Computed values

At the r2SCAN meta-GGA level, an O atom (bonded to 3 In and 1 Ga; 3.86 Å from the defect) at an O vacancy (charge +2; the missing O was bonded to 2 In and 1 Ga; nearest metals Ga at 2.0 Å, In at 2.5 Å, In at 3.0 Å, In at 3.2 Å and Ga at 3.4 Å) in amorphous indium-gallium oxide (3:1 In:Ga) (remark: such values missed their lab check; a learned potential made the glass; includes a lasting rearrangement of the glass) shows a quadrupole coupling C_Q of ¹⁷O of 2.68 MHz and a field-gradient asymmetry η of 0.84. At the HSE06 ΔSCF on r2SCAN+rVV10 geometries level, a Cl atom (bonded to Hf) of intact adsorbed HfCl4 on bare anatase TiO2(101) (coverage 0.86 per nm²) (remark: not checked against measurements) shows a core-level Cl 2p3/2 binding-energy shift (relative to Cl bonded to Hf in gaseous HfCl4) of -2.66 eV. At the r2SCAN+rVV10 level, a 5-atom Mg cluster on Si(100)-(2×1), with one H on each dimer atom (lowest flat-lying form) (remark: a lower flat form between the capping groups may have been missed; the flat form isn't level) shows a shortest Mg-Mg distance within the cluster of 3.04 Å, a shortest distance to a surface H atom of 2.26 Å, a net Bader charge on the cluster of 1.14 e, a net Hirshfeld spin moment on the cluster of 0.0 μB and an adhesion energy against the free cluster frozen in this shape (positive if bound) of 1.20 eV. According to r2SCAN ΔSCF on HSE06 geometries, an added F atom (bonded to 1 Si at 1.60 Å; 0.8 Å into the amorphous SiO2 from the Si/SiO2 interface at the channel's lower face) at a Si dangling bond (backed by two Si and one O) with added F (charge 0; 0.1 Å into the amorphous SiO2 from the Si/SiO2 interface at the channel's lower face) in a stack of HfO<sub>2</sub>-on-SiO<sub>2</sub> dielectric stack on the (001) surface of silicon (remark: atoms' shifts narrowly missed their lab check; one small model of the interface) has a core-level F 1s binding energy (from the valence band maximum of Si, calibrated to one measured line) of 685.70 eV. According to DD-RSH-CAM, molybdenum at an interstitial site (Mo<sub>i</sub>) in Mg<sub>3</sub>CdTe<sub>4</sub> [P-43m, cubic] (chemically ordered alloy) (remark: a lower state may be missing; this method missed its lab check on levels) has a zero phonon line (electron capture at charge +2) of 2.21 eV, a relaxation energy (electron capture at charge +2) of 0.73 eV, an emission peak if radiative (electron capture at charge +2) of 1.47 eV and an emission width at 300 K (electron capture at charge +2) of 0.46 eV. At the rev-vdW-DF2 level, CH<sub>3</sub>OH(a) → CH<sub>3</sub>O(a) + H(a) on Rh(111) precovered with 1.3 hexafluoroacetylacetonato ligands/nm² (1.57 nm² cell, hfac: hexafluoroacetylacetonate) (remark: the barrier may be too high, as the path starts above the reactants' lowest state) shows a O-H distance in the transition state (breaking bond) of 1.54 Å, a magnitude of the transition state's imaginary frequency (rigid slab) of 791 cm-1, a net Bader charge on the adsorbate in the transition state of -0.21 e and a zero-point correction to the forward barrier of -0.26 eV. According to PBEsol on r2SCAN geometries, Na migration by the vacancy mechanism in NbSi2 [P6222] (on Si's site, paired with a vacancy of Si) (remark: not checked against measurements; activation energies built on it missed their lab check) has a migration barrier (along [001]) of 1.47 eV, a upper bound on the migration barrier (in all three dimensions) of 1.58 eV and a top of the highest hop in which the guest moves (above the lowest guest-vacancy pair) of 0.08 eV. According to r2SCAN with a full core hole, an O atom (neighbours Ga at 1.80 Å (which has 4 O), Ga at 1.88 Å (4 O), In at 2.14 Å (5 O)) in amorphous indium gallium zinc oxide with an atomic ratio of In:Ga:Zn = 2:2:1 (defect-free, melt-quenched sample 6, broadened by 1 eV, energy scale aligned to the experimental peak of ZnO) (remark: not checked against measurements; a learned potential made the glass) has a peak cross-section of the O K-edge absorption (1st of 4 peaks) of 1.01 Mb, a peak cross-section of the O K-edge absorption (2nd of 4 peaks) of 1.22 Mb, a peak cross-section of the O K-edge absorption (3rd of 4 peaks) of 0.38 Mb and a peak cross-section of the O K-edge absorption (4th of 4 peaks) of 0.37 Mb. At the PBEsol ΔSCF on r2SCAN+rVV10 geometries level, a C atom (in C16H40N4Ta; bonded to N and 3 C) of reacted Ta(NtBu)(NEt2)3 (turned into C16H40N4Ta (with H from the slab, on O)) on hydroxylated (-111) face of monoclinic-phase HfO<sub>2</sub> bearing 2.3 terminal and 2.3 bridging OH groups per square nanometer (surface concentration Γ = 0.57 nm⁻²) (remark: not checked against measurements; other products may be lower) shows a core-level C 1s binding-energy shift (relative to C bonded to N and 3 C in gaseous Ta(NtBu)(NEt2)3) of -0.10 eV. According to r2SCAN+rVV10, the reaction 1/2 Cl2(g) → Cl(surface) on initially bare GaN(10-10), after adsorbing 6.1 Cl per nm² (0.99 nm² cell) (remark: not checked against measurements; a rebuilt layer, which a real surface needn't reach) has a mean reaction energy (from zero up to this coverage) of -1.63 eV and a mean reaction energy (from 4.1 per nm² up to this coverage) of -1.68 eV. At the DFT (PBEsol) level, aluminum solute at the Σ11[1-10](113) symmetrical tilt grain boundary in face-centered cubic gold (one solute per 0.71 nm² of boundary area) (remark: only its sign in r2SCAN was checked against measurements; a lower, rearranged form isn't counted) shows a Rice-Wang change in the work of separation per solute atom (negative if embrittling) (solute at its most stable site on either fracture surface) of -0.10 eV. At the r2SCAN ΔSCF on r2SCAN+rVV10 geometries level, a C atom (in C9H15Pt; bonded to 3 H and Pt; 5.1 Å above the adsorbate-free surface's top heavy atom) of the adsorbed product of the step Pt(MeCp)Me3 → C9H15Pt* + H* (Pt(MeCp)Me3 dissociates at a C-H bond of the ring's methyl) on p(2×2)-O/Pt(111) (0.25 ML, fcc hollow) (surface concentration Γ = 0.94 nm⁻²) (remark: not checked against measurements; the program warned about the relaxation's electronic state; the product may have lower forms) shows an initial-state part of the C 1s shift (relative to C bonded to 3 H and Pt in gaseous Pt(MeCp)Me3, after adding the adsorbate-free surface's work function) of 2.50 eV. According to r2SCAN+rVV10//rev-vdW-DF2, the reaction H2O* → OH* + H* on Ir(211) precovered with 1.6 (Cp) per nm² (1.82 nm² cell) (remark: the same calculation in rev-vdW-DF2 missed its lab check on clean surfaces' barriers) has an activation barrier from the adsorbed reactant of 0.61 eV and a reverse activation barrier from the separately adsorbed products of 1.42 eV. According to HISS, lanthanum at the calcium position (La<sub>Ca</sub>) in CaF<sub>2</sub> [Fm-3m, cubic] (overall spin moment 0 μB when the defect charge is +1, 1 μB when it is 0) (remark: from an extrapolated curve; such barriers missed their lab check, and real ones can be far lower) has a classical capture barrier from the configuration-coordinate curves (electron capture at charge +1) of 0.04 eV and a Marcus capture barrier (electron capture at charge +1) of 0.05 eV. At the r2SCAN ΔSCF level, a Ga atom (neighbours O at 1.83, 1.94 and 1.95 Å; H at 1.55 Å; nearest metal Ga at 3.09 Å; 1.55 Å from the defect) at interstitial H (charge -1; as H on metal; nearest metals Ga at 1.6 Å, Ga at 1.9 Å, Zn at 3.1 Å, In at 3.1 Å and Ga at 3.4 Å) in amorphous indium gallium zinc oxide with an atomic ratio of In:Ga:Zn = 2:1:2 (remark: not checked against measurements; a learned potential made the glass; usually not the lowest form at this charge; includes a lasting rearrangement of the glass; without the cell's charged background, about 0.2 eV higher per unit of positive charge) shows a core-level Ga 2p binding-energy shift (relative to its element's mean in the defect-free film) of 0.10 eV. According to r2SCAN+rVV10, the band of the symmetric N-C stretch of CH3 bonded to N (one mode per cell) at the reacting site after the step SiMe3* → SiMe2* + Me* (earlier: SiMe3(NMe2) dissociates at its bond to NMe2) on clean Ru(0001) (simulation cell of 1.0 nm²) (remark: the product may have lower forms) has a mean length of the stretching bonds of 1.462 Å and a Cartesian force constant between the bond's two atoms (along the bond) of 18.4 eV/Å².